Task: estimate the r2SCAN + SOC result for CaBr4 in P-1.
Answer: VB spin splitting 0.00 meV, VB spin-splitting coefficient α 0.00 eV Å, spin-orbit-induced spin splitting in the conduction band 0.00 meV and conduction-band spin-splitting constant α 0.00 eV Å